Simulation summary

orthorhombic AlGa3P2As2 (Fmm2, no. 42) | PET-MAD-S 1.6+D3(BJ) (machine-learned potential) | Al2PAs–Ga2PAs mixing energy (P-4m2 endmembers as reference): 1.209 meV per atom